Computed values

compound	symmetry	method	result
NiRh5	Pmmm	r²SCAN	electric field gradient (EFG) Vzz at nickel nuclei -1.96 ×10²¹ V/m²; (Vxx − Vyy)/Vzz at the Ni site 0.68; magnitude of the Ni quadrupole coupling constant 7.69 MHz; highest-frequency Ni NQR line 4.13 MHz
MgMnO6SiZn	Cmce	r2SCAN+U	electric field gradient (EFG) Vzz at magnesium nuclei -1.58 ×10²¹ V/m²; (Vxx − Vyy)/Vzz at the Mg site 0.61; magnitude of the Mg quadrupole coupling constant 7.59 MHz; highest-frequency Mg NQR line 2.14 MHz; electric field gradient (EFG) Vzz at zinc nuclei 3.53 ×10²¹ V/m²; (Vxx − Vyy)/Vzz at the Zn site 0.25
CoTiZn2	Pmmn	r²SCAN	electric field gradient (EFG) Vzz at titanium nuclei 3.03 ×10²¹ V/m²; (Vxx − Vyy)/Vzz at the Ti site 0.73; magnitude of the Ti quadrupole coupling constant 18.1 MHz; highest-frequency Ti NQR line 3.66 MHz; electric field gradient (EFG) Vzz at cobalt nuclei 2.54 ×10²¹ V/m²; (Vxx − Vyy)/Vzz at the Co site 0.60
Al3La2MgPt2	Cm	r²SCAN	electric field gradient (EFG) Vzz at magnesium nuclei 1.51 ×10²¹ V/m²; (Vxx − Vyy)/Vzz at the Mg site 0.49; magnitude of the Mg quadrupole coupling constant 7.28 MHz; highest-frequency Mg NQR line 2.09 MHz